First-principles data

compound  symmetry  system  theory  result  measured
KSn2AsBr2  P-6m2  (11-20) surface, 8.3 Å film  SCAN  ionization potential 4.27 eV  -
Ga3P2As  I-4m2  (100) surface, 5.8 Å film  PBE  ionization potential 5.13 eV  -
CoSi2  -  (110) thin film, about 10 Å thick  WC  density of states within about 0.2 eV of the Fermi level 0.488 states/eV per atom  -
GeSiC2  P3m1  -  HSE06  calculated widest gap near the Fermi level 2.590 eV; calculated gap between filled and empty levels 2.590 eV  -
NbSSe  -  isolated sheet  LDA  work function 6.02 eV  -
Co2NiSi6  Immm  (100) surface, 5.7 Å film  PBE  surface energy 1.63 J/m2  -
TiAl  P-6m2  (11-20) surface, 4.3 Å film  MACE-MPA-0 (machine-learned potential)  surface energy 1.56 J/m2  -
InS  P6_3/mmc  -  PBE+D3(BJ)  lattice constant a 3.876 Å; lattice constant c 16.16 Å; density 4.639 g/cm³; mean distance to the nearest neighbour 2.531 Å; mean spacing of the layers 8.081 Å  InS (Pnnm): density 5.18 g/cm³